Computed values

4H-SiC, Ti substituting for Si paired with interstitial C (Ti_{Si}–C_{i}), 4H polytype, charge state +2, point group Cs by PBEsol at r²SCAN's lattice -> bond length C-C (at the defect) 1.288 Å
baddeleyite-type HfO2, C substituting for O paired with C substituting for O (C_{O}–C_{O}), C1-symmetric defect at the 3-fold O site, q = +1 by RPBE at r²SCAN's lattice -> bond length C-C (at the defect) 1.309 Å
C in #227, substitutional As paired with interstitial C (As_{C}–C_{i}), charge state 0, Cs symmetry by r²SCAN (remark: the defect's name may not fit its relaxed structure; the defect has a further local mode, which wasn't calculated) -> bond length C-C (the shortest at the defect) 1.326 Å, net spin moment 1 μB
monoclinic Ga2O3, C substituting for O paired with C substituting for O (C_{O}–C_{O}), C1-symmetric defect at the 3-fold O site, q = +2 by HSE06 at r²SCAN's lattice -> bond length C-C (at the defect) 1.242 Å